Computed values

TiSi (space group Pnma), S trapped at a vacancy of Si, S next to 7 Ti and 2 Si; DFT (r2SCAN); shortest sulfur-titanium distance 2.45 angstrom; shortest sulfur-silicon distance 2.58 angstrom; distance from S to the nearest ideal Si lattice site (vacant) 0.13 angstrom